Simulation summary

Compound & Space group & Theory & E(VB) − E(VB−1) [eV] \\
\hline
CsAg$_{2}$TaS$_{4}$ & Ama2 & r2SCAN+rVV10 & 0.00 \\
BaTeF$_{6}$ & Fdd2 & r2SCAN & 0.00 \\
Cs$_{2}$K$_{2}$CdAs$_{2}$ & R$\bar{3}$m & r2SCAN+rVV10 & 0.31 \\
Rb3BiSe3 & P213 & r2SCAN+rVV10 & 0.00 \\
zinc orthotitanate & Fd$\bar{3}$m & r2SCAN & 0.00 \\
K2PtAs2Se6 & P-3 & r2SCAN+rVV10 & 0.46 \\
RbNdTa2O7 & P4/mmm & r2SCAN & 0.00 \\
C$_{18}$H$_{14}$BrNO & P2$_{1}$ & r2SCAN+rVV10 & 0.00 \\
YAuO2 & P63/mmc & r2SCAN & 0.00 \\
C$_{12}$H$_{21}$NO & P$\bar{1}$ & r2SCAN+rVV10 & 0.00 \\
Sr$_{2}$SnS$_{4}$ & Ama2 & r2SCAN+rVV10 & 0.00 \\
KLi2SbCl6 & R-3 & r2SCAN+rVV10 & 1.29 \\
Zr2RuPtSb2 & I-42d & r2SCAN & 0.00 \\
Pr$_{2}$GeBr$_{2}$ & P$\bar{3}$m1 & r2SCAN+rVV10 & 0.00 \\
C$_{12}$H$_{11}$IN$_{2}$S & Cc & r2SCAN+rVV10 & 0.02 \\
K$_{3}$Rh$_{2}$IrO$_{6}$ & C2/m & r2SCAN & 0.12 \\
CsYTe$_{4}$ & P4/nbm & r2SCAN+rVV10 & 0.73 \\
AgIn$_{2}$S$_{3}$Cl & R$\bar{3}$m & r2SCAN & 0.00 \\
KSn$_{4}$(PO$_{4}$)$_{3}$ & R3c & r2SCAN & 0.00 \\
Ra$_{2}$PoO & P4/nmm & r2SCAN+rVV10 & 0.00 \\
YPtF$_{7}$ & P2$_{1}$/c & r2SCAN & 0.00 \\
GeSiO$_{4}$ & P3$_{1}$21 & r2SCAN & 0.01 \\
LaAg2BiO2S2 & P4mm & r2SCAN & 0.00 \\
Sn2Te3 & Pnma & r2SCAN+rVV10 & 0.00 \\